[DFT (PBEsol)] Tl2ZnSnSe4(100) surface (#121), d_slab = 4.0 Å: EA = 4.4 eV
[PBEsol+DMFT] MnGa4 (#229), Pt-for-Ga substitution, substitution level 1/32: highest long-lived on-site d-electron moment in the paramagnetic (PM) phase = 0.533 μB, largest instantaneous d-shell magnetic moment = 1.996 μB
[PBEsol+DMFT] orthorhombic palladium diselenide: highest long-lived on-site d-electron moment in the paramagnetic (PM) phase = 0.093 μB, largest instantaneous d-shell magnetic moment = 0.893 μB
[DFT (PBEsol)] Sr2MgBi2 (#36): lowest ω_opt(Γ) (< 0 if imaginary) = 44.97 cm^-1
[TASK] Ca2Ru3O8 (#1): maximum spin magnetic moment on a single atom = 1.635 μB
[DFT (PBEsol)] Sr2Ti2As2OF2(100) surface (#139), d_slab = 6.0 Å: computed band gap = 0.0 eV
[DFT (PBEsol)] WCrFeAl (#216): elastic constant C12 = 177.9 GPa, elastic constant C44 = 138.9 GPa, maximum spin magnetic moment on a single atom = 0.649 μB, Poisson's ratio (Voigt–Reuss–Hill average) = 0.287, polycrystalline longitudinal elastic wave velocity vl = 6.222 km/s, transverse wave speed cT in a polycrystalline solid = 3.403 km/s
[DFT (r2SCAN)] Ga6P5Sb (#156), neutral Sb vacancy defect, 48-atom simulation cell, with respect to the elemental phases (remark: doubtful): ΔEf = 1.7 eV
[HSE03+SOC] Li2HgHF6(100) surface (#12), d_slab = 5.6 Å (remark: doubtful: it includes the strain energy of another functional's geometry): surface energy γ = 0.2 J m-2
[DFT (r2SCAN)] Ba2Sr2Ca3 (#2): cell volume per atom = 52 A^3/atom
[BEEF-vdW] Pt2SSe2Te (#6), neutral native Se interstitial, 24-atom simulation cell, with respect to the elemental phases (remark: doubtful: it includes the strain energy of another functional's geometry): ΔEf = 2.8 eV
[r2SCAN+rVV10+SOC] In3GaP2Sb2 (#6): density of electronic states g(E) within roughly 0.4 eV on either side of the Fermi level = 0.078 states/eV per atom
[hybrid DFT (HSE06)] Zr5In3 (Cmmm), Mg substituting for In (next to 4 In and 8 Zr), 8.33% Mg: density of electronic states g(E) within roughly 0.4 eV on either side of the Fermi level = 0.676 states/eV per atom
[OFR2] BaSnO3 (R-3), neutral Ba vacancy, 40-atom cell, from the pure elements (remark: doubtful: it includes the strain energy of another functional's geometry): ΔEf = 7.9 eV
[MEAM (force field)] Ni5Al (Pmmn), (001) surface, 9.9 Å film: surface energy γ = 2.1 J m-2
[HSEsol] CaPd3Al2 (#191): cell volume per atom = 17 A^3/atom
[DFT (PBEsol)] Nb5WMn4 (P4/mmm), (110) surface, 8.7 Å film: density of electronic states g(E) within roughly 0.2 eV on either side of the Fermi level = 0.939 states/eV per atom, spin polarisation in the vicinity of the Fermi level = -10.34 %, maximum spin magnetic moment on a single atom = 1.257 μB
[DFT (r2SCAN)] Si4CSnGe2 (#8): polycrystalline longitudinal elastic wave velocity vl = 6.213 km/s, transverse wave speed cT in a polycrystalline solid = 3.608 km/s, elastic-constant Debye temperature TD = 442.5 K
[DFT (r2SCAN)] Nb18AlB35 (#160): density of electronic states g(E) within roughly 0.4 eV on either side of the Fermi level = 0.331 states/eV per atom
[r2SCAN+rVV10] Zr2Co (#140): computed band gap = 0.0 eV [experimental value: band gap 0 eV (a metal, no gap)]
[DFT-LDA] V2WFe (#225) (remark: doubtful: it includes the strain energy of another functional's geometry): formation energy per atom = -0.1 eV atom⁻¹
[HSE03] C15 TiCo2 (#227), Ga-for-Co substitution, 6.25% Ga substitution: density of electronic states g(E) within roughly 0.4 eV on either side of the Fermi level = 0.949 states/eV per atom
[GAM] VMn3Te8, two-dimensional structure (remark: doubtful: the moment doesn't fit the electron count, so bands are partly filled on this k-mesh): maximum spin magnetic moment on a single atom = 3.638 μB
[DFT (PBEsol)] KZnSb(11-20) surface (#187), d_slab = 4.5 Å: computed lowest direct bandgap = 0.979 eV
[DFT (PBEsol)] Rh6Bi3Te8Se (#1), intermediate pair (remark: doubtful: the reference from which the result counts may be unsound): pair interaction energy E_int (negative values indicate attraction) = 0.102 eV
[DFT (r2SCAN)] Ru2Sn3Pb (Fmm2): cell volume per atom = 20 A^3/atom
[DFT (PBEsol)] USbTe (P4/nmm), Mo substituting for U, 1 in 8: cell parameter a = 4.216 Å, c = 8.814 Å, avg. dopant–NN distance (9 neighbors) = 3.059 Å, relative change in volume per atom = -1.590 %
[hybrid DFT (HSE06)] Al2SbP (I-42d): density ρ = 3.328 g/cm³, mean NN distance = 2.453 Å, cell parameter a = 10.00 Å, c = 8.249 Å, mean bond length at the P site for 4-fold coordination = 2.428 Å, mean bond length at the Sb site for 4-fold coordination = 2.618 Å
[DFT (PBEsol)] Ti2TeSe6, Po-for-Te substitution in a sheet, substitution level 1/5: ionization potential = 5.4 eV
[DFT (r2SCAN)] Co2PdNi(11-20) surface (#187), d_slab = 6.4 Å: total magnetic moment per atom = 1.3 μB per atom
[SCAN+rVV10] Ta2MoN3 (#187): density of electronic states g(E) within roughly 0.2 eV on either side of the Fermi level = 0.376 states/eV per atom
[hybrid DFT (HSE06)] Ba2IrO4 (#139): density of electronic states g(E) within roughly 0.2 eV on either side of the Fermi level = 0.338 states/eV per atom